First-principles data

formula, symmetry, method, result
Au4Ba5, Cmce, DFT (r2SCAN), net moment 0.0 μB per atom
BaGaPd2, Pmmn, DFT (r2SCAN), volume 24 Å³ per atom
N2Sn3Sr9, P-3m1, Boltzmann equation in r²SCAN, "share of the lattice thermal conductivity that is tunnelling between modes at 300 K by the Boltzmann equation in r2SCAN 16.03 %; mean width of the phonons, as a share of their frequency, at 300 K by the Boltzmann equation in r2SCAN 3.71 %"
YCuIn, P-62m, r²SCAN+rVV10, ratio of the second-greatest to the greatest of the three principal plasma energies 0.45; share of sunlight that a flat surface absorbs 43 %; transmittance of daylight through a film 10 nm thick 25 %; plasmonic quality −ε1/ε2 at 633 nm 0.00; reflectance at 633 nm 51 %; contrast of the reflectance between polarisations at 633 nm 9 points
BFe6Ge2, P-62m, DFT (r2SCAN), depth of absorption at 30.4 nm by TDDFT 22.6 nm; depth of absorption at 58.4 nm by TDDFT 9.6 nm; reflectance at 30.4 nm by TDDFT 0.60 %; reflectance at 58.4 nm by TDDFT 18.3 %
C7Sc5W2, Cmmm, linear response in PBEsol, electron-phonon coupling λ 0.21
1T-platinum diselenide, P-3m1, "the single-layer tool (HSE06, on r²SCAN+D3's structure)", band gap of a free layer in HSE06 1.93 eV
ZrFe3Si2, Pmmn, DFT (r2SCAN), density 6.38 g/cm³; energy above competing phases 26 meV/atom; cohesive energy 5.29 eV/atom; states at Fermi level 0.53 per eV per atom